Formula	System	Functional	Remark	¹¹⁵In isotropic hyperfine coupling constant [MHz]	¹¹⁵In hyperfine coupling tensor principal component (smallest in magnitude) [MHz]	¹¹⁵In hyperfine interaction along the principal axis of second-strongest coupling [MHz]	Largest-magnitude principal value of the ¹¹⁵In hyperfine tensor [MHz]
InGaZnO4 in a low-density amorphous state at 5.24 g/cm³	In atom (neighbours O at 2.09, 2.12, 2.16, 2.16 and 2.21 Å; nearest metal Ga at 3.00 Å; 4.37 Å from the defect) at interstitial H (charge 0; as H on metal; nearest metals Zn at 1.7 Å, Zn at 1.8 Å, In at 3.0 Å, Zn at 3.1 Å and Ga at 3.5 Å)	LAK on r2SCAN geometries	a learned potential made the glass; the structure isn't a minimum in HSE06; the isotropic part lacks core polarization; this form is never the stable one in HSE06	-51.9	-46.7	-54.3	-54.8
In-Ga-Zn oxide (amorphous, 1:2:1 metal atomic ratio)	In atom (neighbours O at 2.03, 2.12, 2.19 and 2.20 Å; nearest metal Ga at 3.16 Å; 3.3 Å from the defect) with the most spin in its sphere at an O vacancy holding one H (charge 0; as H on metal; the missing O was bonded to 1 In and 2 Ga; nearest metals Ga at 1.9 Å, In at 2.1 Å, Ga at 2.6 Å, Zn at 2.7 Å and In at 3.3 Å)	HSE06 on r2SCAN geometries	not checked against measurements; a learned potential made the glass; this method's Ga and In couplings were 30 to 70% too small in two measured radicals; the isotropic part lacks core polarization; this form is never the stable one in HSE06	2311	2217	2219	2496
In-Ga-Zn oxide (amorphous, 3:2:1 metal atomic ratio)	In atom (neighbours O at 2.10, 2.12, 2.12, 2.17 and 2.19 Å; nearest metal Ga at 3.00 Å; 3.94 Å from the defect) at an O vacancy (charge +1; the missing O was bonded to 1 In, 1 Ga and 2 Zn; nearest metals Ga at 1.9 Å, Zn at 2.2 Å, Zn at 2.2 Å, In at 2.4 Å and In at 3.5 Å)	HSE06 on r2SCAN geometries	not checked against measurements; a learned potential made the glass; it may ionize in a larger cell; this method's Ga and In couplings were 30 to 70% too small in two measured radicals; the isotropic part lacks core polarization; this form is never the stable one in HSE06	103	101	101	108
In-Ga-Zn oxide (amorphous, 1:3:2 metal atomic ratio)	In atom (neighbours O at 2.05, 2.19, 2.20, 2.20, 2.29 and 2.31 Å; nearest metal Zn at 2.96 Å; 3.79 Å from the defect) at an O vacancy (charge +1; the missing O was bonded to 2 Ga and 2 Zn; nearest metals Zn at 1.6 Å, Ga at 1.8 Å, Ga at 2.3 Å, Zn at 2.4 Å and Ga at 3.4 Å)	r²SCAN	not checked against measurements; a learned potential made the glass; this method's Ga and In couplings were 30 to 70% too small in two measured radicals; the isotropic part lacks core polarization; this form is never the stable one in HSE06	53.5	52.8	52.8	54.9